DFT results

## the reaction SiI2OCH3* → CH3O* + SiI2* on Si-terminated HfSi(210) (axes b < c < a)
rev-vdW-DF2 results
remark: not checked against measurements
ΔE of reaction with adsorbates at infinite separation: -0.10 eV

## hexafluoroacetylacetone (enol) adsorbed on fluorinated monoclinic ZrO2(-111), with 18.0 F per nm², coverage 0.75 per nm², intact
HSE06-D3//r²SCAN+rVV10 results
remark: not checked against measurements; the surface is metastable, as it has a lower form; a bond of the surface opens
adsorption energy, negative when adsorption is favourable: -1.23 eV